First-principles data

* gas-phase ion-pair dissociation e⁻ + SbBr3 → SbBr2⁺ + Br⁻ + e⁻: PBE0-D3(BJ)//ωB97X-D3(BJ) (remark: not checked against measurements) thermochemical reaction threshold ΔE(0 K) 7.61 eV
* Si(001)-2×1 with all other surface sites capped by H, band of the rock of SiH3 bonded to Si (mixed with the motion of the slab's own bonds; 4 modes per cell) at the reacting site after the step Si2H6(g) → SiH3* + SiH3* (at the two atoms of one dimer (bare Si and bare Si)), slab model with a cell area of 2.4 nm²: r²SCAN+rVV10 (remark: not checked against measurements; this method's intensities are noisy on Si and Ge, and weak ones by twofold or more; the product may have lower forms) infrared intensity per cell for polarization perpendicular to the surface 0.7 km/mol
* monoclinic zirconia (P2_1/c), Ag interstitial defect (Ag_i): hybrid DFT (HSE06) Ag–O nearest-neighbour bond length for charge +3 1.95 angstrom, Ag–O nearest-neighbour bond length for charge +2 2.07 angstrom, Ag–O nearest-neighbour bond length for charge +1 2.13 angstrom, Ag–O nearest-neighbour bond length for charge -1 2.12 angstrom
* bare Ru(0001), ordered monolayer of the phosphonic acid C2H7O3P (R-PO(OH)2 → RPO3H* + ½ H2, R = ethyl), 3.17 molecules per nm², 1 per cell: r²SCAN+rVV10 on rev-vdW-DF2 geometries (remark: this kind of calculation missed its lab check; such changes were mostly too negative) ΔΦ -2.34 eV
* reaction TaH2(Cp)* → TaH(Cp)* + H* on N-terminated ε-TaN(10-11): harmonic transition-state theory on r²SCAN+rVV10//rev-vdW-DF2 (remark: the same calculation in rev-vdW-DF2 missed its lab check on barriers; the barrier may be too low, as DFT didn't follow the whole path) 200 °C forward rate constant, log10(k/s⁻¹) 6.8, 300 °C forward rate constant, log10(k/s⁻¹) 7.9, 400 °C forward rate constant, log10(k/s⁻¹) 8.8, common logarithm of the rate constant of the back reaction in s⁻¹ per site, at 300 °C and unit coverages 7.5
* monoclinic InGaZnO4 (IGZO) (P2/m), H–O complex (H_i–O_i), no cation disorder, net spin moment per supercell 1 μB in charge state 0 and 0 μB in charge state -1: hybrid DFT (HSE06) (remark: one charge is never the lowest (negative U); such barriers missed their lab check, and real ones can be far lower) classical barrier for electron capture at charge state 0 (configuration-coordinate diagram) 0.00 eV, Marcus-theory energy barrier to electron capture, initial charge 0 0.02 eV, classical h⁺ capture barrier (CCD curve crossing, q_initial = -1) 0.13 eV, nonradiative hole capture barrier in the Marcus approximation, charge state -1 before capture 0.00 eV
* Se-site C in free-standing 2H-WSe2 single layer: rev-vdW-DF2 (remark: a lower bound, as the guest's own compounds aren't counted; not checked against measurements) E_f (q = 0), W-rich, μ_C from graphite 2.17 eV, E_f (q = 0), Se-rich, μ_C from graphite 2.91 eV
* polar o-Hf0.5Zr0.5O2 co-doped on the cation sublattice with Gd (12.5%) and Ta (12.5%), unstressed, one Hf12Zr12Gd4Ta4O64 SQS, uniform polarization inversion, polar → tetragonal → reversed polar: r²SCAN+rVV10 (remark: this method missed its lab check; real films switch at far lower fields) intrinsic switching field from the maximum slope of the energy path, forward 9.1 MV/cm, backward intrinsic coercive field (maximum-slope estimate from the switching path) 10.4 MV/cm
* elementary step CH3CH2CH2CH3* + * → CH3CH2CH2CH2* + H* on NbSi2(10-12) with Si termination: rev-vdW-DF2 (remark: not checked against measurements) ΔE_r (each adsorbed species calculated separately) -0.35 eV
* r-TiO2 (rutile phase), (100) film at +3% biaxial strain, space group Pnn2, the ideal rutile cell's axes, single domain at 0 K and fixed strain: DFT (PBEsol) (remark: the same calculation in r2SCAN+rVV10 missed its lab check; the cell is polar, so this may be a frozen ferroelectric's response; undoped rutile TiO2 comes out much too soft) out-of-plane dielectric constant between fields of ±1 MV/cm 108, out-of-plane polarization change ΔP_⊥ under an applied field of 1 MV/cm 9.44 μC cm⁻², stored energy density at an out-of-plane field of 1 MV/cm 4.80 J/cm³
* amorphous SiO2 with 4.1 OH/nm², band of the antisymmetric Si-O stretch of OH bonded to Si (mixed with the bend of OH bonded to Si; motion of the slab's own bonds; one mode per cell) at the reacting site after the step O-H* + SiMe3Cl → O-SiMe3* + HCl, slab model with a cell area of 1.5 nm²: r²SCAN+rVV10 (remark: one small patch, and a learned potential made the glass; the product may have lower forms) mean bond distance of the stretching bonds 1.606 angstrom, longitudinal interatomic force constant (Cartesian IFC) of the bond 30.0 eV/Å², contribution of the assigned motion to the band 41 %
* monoclinic hafnium oxide (P2_1/c), As replacing Hf (As_Hf): DFT (r2SCAN) QTAIM charge of the As atom with the defect in the +1 charge state 2.76 e, QTAIM charge of the As atom with the defect in the -1 charge state 1.87 e